Simulation summary

According to LAK, AuPtCa₂P₂ [P6̄m2, #187] (biaxial ε_∥ = +3%, (001) plane) has a density of states within about 0.2 eV of the Fermi level of 0.214 states/eV per atom.

According to HSEsol, beta-Ga2O3 [C2/m] (-3% biaxial strain in the (001) plane) has a calculated smallest direct gap of 4.351 eV. As measured, unstrained Ga2O3 (β, C2/m) has a smallest direct gap of 4.9 eV (ARPES).